First-principles data

An O atom (in C8H8O2Ru; bonded to C) of the adsorbed product of the step Ru(chd)(CO)3 → Ru(chd)(CO)2* + CO (chd = 1,3-cyclohexadiene) on hydroxylated monoclinic HfO2(-111) surface (2.3 terminal OH/nm², 2.3 bridging OH/nm²) (adsorbed at a surface density of 0.76 × 10¹⁴ per cm²) was studied in HSE06 ΔSCF on r2SCAN+rVV10 geometries (remark: its lab check passed, but had no case like this; the product may have lower forms), where its O 1s binding energy (referenced to the vacuum level of the adsorbate-free surface, calibrated to one measured line) equals 538.27 eV and its O 1s binding energy shift relative to the substrate peak equals 3.07 eV.